First-principles data

When Sb substituting for Sn in MoSnS4 in P-6m2 (1 in 4) is calculated with SevenNet-l3i5+D3(BJ) (machine-learned potential), the energy of substitution is 0.91 eV.